We ran HSE06 at r2SCAN's lattice on the V(Si)-F(i) complex in Si (charge +1, Cs symmetry, local vibrational mode: the only one, mainly a stretch of Si-F) (remark: the structure may be metastable in r2SCAN) and found that its vibrational wavenumber in the harmonic approximation using a cell with 64 sites and a single k point is 712 1/cm.
We ran GGA-PBEsol on the band of the Si-O stretch of O bonded to Mo and Si (mixed with the Mo-O stretch of O bonded to Mo and Si; motion of the slab's own bonds; one mode per cell) at the reacting site after the step O-H* + MoOCl4 → O-MoOCl3* + HCl on hydroxylated α-cristobalite SiO2(101) (single silanols, 4.9 OH/nm²) (1.6 nm² supercell) (remark: such values missed their lab check in r2SCAN+rVV10; the product may have lower forms) and found that its harm. freq. is 946 1/cm.